Computed values

FeMnF6 in C2/c; a study of an altermagnet's splitting in HSE06 (with r²SCAN+U's k-mesh correction) (remark: from a coarse k-mesh); average altermagnetic spin splitting (HSE06) 0.116 eV
V4BeO9 in P4/n; DFT-HSE06; average altermagnetic spin splitting (HSE06) 0.049 eV